Simulation summary

Pb4SSe3 [Imma, orthorhombic]; DFT-PBEsol; volume: 27.4 Å³ per atom
Zn4S2SeTe [P1, triclinic], P1 ordering, 54% unlike pairs; DFT-PBE; volume: 23.2 Å³ per atom